Calculated properties

crystal	case	functional	remark	result
hydroxylated m-HfO2(-111) with 2.3 terminal and 2.3 bridging OH groups per nm²	reaction O-Ti(OiPr)3* + H2O → O-Ti(OH)(OiPr)2* + iPrOH (co-reactant's ligand exchange; following O-H* + Ti(OiPr)4 → O-Ti(OiPr)3* + iPrOH; the grafted Ti is bonded to two O of the surface), 1.31 nm² simulation cell	r2SCAN+rVV10	-	Ti-O bond length of the newly formed bond in the product 1.98 Å
4H-SiC(0001) fully OH-covered, one OH per top Si atom	reaction O-H* + TiCl4 → O-TiCl3* + HCl (first ligand exchange), computational cell spanning 0.98 nm^2	r2SCAN+rVV10	on the hexagonally stacked one of this polytype's two terraces	length of the newly formed Ti–O bond in the product 1.84 Å